Task: estimate the result of a mean-field microkinetic model on RPBE//rev-vdW-DF2 (worse than guessing on published processes) for thermal ALD of Ni2Al3 on Al-terminated Ni2Al3(10-11) from Ni(tmeda)Cl2, then Al(CH3)3, then H2 (doses: 10 Pa for 2 s then 100 Pa for 10 s then 100 Pa for 10 s, with 5 s purges, tmeda: tetramethylethylenediamine) (remark: this model missed its lab check; the precursor already loosens a ligand as it lands; the model has no sink for the precursor's carbon, so any that stays limits growth; the precursor may be bound too weakly, as this method favours another spin; self-limited growth, off the film's composition).
Answer: net Al GPC at 100 °C 0.00 atoms/nm² and net Ni GPC at 100 °C 0.23 atoms/nm²

Task: estimate the result of a mean-field microkinetic model on RPBE//rev-vdW-DF2 (worse than guessing on published processes) for thermal ALD of CuAl2 on Al/Cu-terminated θ-CuAl2(101) from Cu(dmap)2, then Al(C2H5)3 (doses: 10 Pa for 2 s then 100 Pa for 10 s, with 5 s purges, dmap: 1-dimethylamino-2-propoxide) (remark: this model missed its lab check; the precursor already loosens a ligand as it lands; the model has no sink for the precursor's carbon, so any that stays limits growth; saturation is unsure, as dense layers rebuild the surface; no growth of CuAl2, with solid C favoured; that may be false, as this functional puts deposition too far uphill; the co-reactant alone keeps depositing its own metal).
Answer: net Al GPC at 300 °C 0.00 atoms/nm², net Cu GPC at 300 °C 0.00 atoms/nm², net Al GPC at 400 °C 0.00 atoms/nm² and net Cu GPC at 400 °C 0.00 atoms/nm²

Q: What does a mean-field microkinetic model on optB88-vdW//rev-vdW-DF2 (worse than guessing on published processes) give for thermal ALD of CuAl on Al/Cu-terminated η2-CuAl(001) (axes b < c < a) from Cu(hfac)2, then Al(CH3CH(CH2)CH3)3 (doses: 10 Pa for 2 s then 100 Pa for 10 s, with 5 s purges, hfac: hexafluoroacetylacetonate) (remark: this model missed its lab check; the precursor already loosens a ligand as it lands; the model has no sink for the precursor's carbon, so any that stays limits growth; saturation is unsure, as dense layers rebuild the surface; no growth of CuAl, with solid Al2O3 favoured; that may be false, as this functional puts deposition too far uphill; the co-reactant alone keeps depositing its own metal)?
A: The net Al GPC at 100 °C is 0.00 atoms/nm², the net Cu GPC at 100 °C is 0.00 atoms/nm², the net Al GPC at 200 °C is 0.00 atoms/nm², the net Cu GPC at 200 °C is 0.00 atoms/nm², the net Al GPC at 300 °C is 0.00 atoms/nm² and the net Cu GPC at 300 °C is 0.00 atoms/nm².

Q: What does a mean-field microkinetic model on rev-vdW-DF2 (worse than guessing on published processes) give for thermal ALD of NiAl on Al-terminated NiAl(100) from Ni(iPr-dad)2, then Al(CH3)2Cl, then H2 (doses: 10 Pa for 2 s then 100 Pa for 10 s then 100 Pa for 10 s, with 5 s purges, iPr-dad: 1,4-diisopropyl-1,4-diazabutadiene) (remark: this model missed its lab check; the model has no sink for the precursor's carbon, so any that stays limits growth; some by-products' volatility is assumed; saturation is unsure, as dense layers rebuild the surface; the cycles deposit an excess of the co-reactant's metal, with solid AlN favoured; the co-reactant alone keeps depositing its own metal)?
A: The net Al GPC at 400 °C is 23 atoms/nm² and the net Ni GPC at 400 °C is 0.00 atoms/nm².

Q: What does a mean-field microkinetic model on r2SCAN+rVV10//rev-vdW-DF2 (worse than guessing on published processes) give for thermal ALD of RuAl on Al-terminated RuAl(100) from Ru(acac)2(CO)2, then Al(CH3)3 (doses: 10 Pa for 2 s then 100 Pa for 10 s, with 5 s purges, acac: acetylacetonate) (remark: this model missed its lab check; the precursor already loosens a ligand as it lands; the model has no sink for the precursor's carbon, so any that stays limits growth; saturation is unsure, as dense layers rebuild the surface; no growth of RuAl, with solid Al2O3 favoured; that may be false, as this functional puts deposition too far uphill; the co-reactant alone keeps depositing its own metal)?
A: The net Al GPC at 300 °C is 0.22 atoms/nm².

Q: What does a mean-field microkinetic model on RPBE//rev-vdW-DF2 (worse than guessing on published processes) give for thermal ALD of ZrAl3 on Al-terminated D023-ZrAl3(110) from Zr(N(CH3)2)3Cp, then Al(CH3CH(CH2)CH3)3 (doses: 10 Pa for 2 s then 100 Pa for 10 s, with 5 s purges) (remark: this model missed its lab check; the model has no sink for the precursor's carbon, so any that stays limits growth; no growth of ZrAl3; that may be false, as this functional puts deposition too far uphill)?
A: The net Al GPC at 100 °C is 0.00 atoms/nm² and the net Zr GPC at 100 °C is 0.00 atoms/nm².

Task: estimate the result of a mean-field microkinetic model on rev-vdW-DF2 (worse than guessing on published processes) for thermal ALD of Al3Ti on Al-terminated Al3Ti(110) from Ti(N(CH3)2)4, then Al(CH3CH(CH2)CH3)3 (doses: 10 Pa for 2 s then 100 Pa for 10 s, with 5 s purges) (remark: this model missed its lab check; the model has no sink for the precursor's carbon, so any that stays limits growth; saturation is unsure, as dense layers rebuild the surface; the cycles deposit an excess of the co-reactant's metal, with solid AlN favoured; the co-reactant alone keeps depositing its own metal; not yet steady).
Answer: net Al GPC at 300 °C 1900 atoms/nm², net Ti GPC at 300 °C 0.00 atoms/nm², net Al GPC at 400 °C 7800 atoms/nm² and net Ti GPC at 400 °C 0.00 atoms/nm²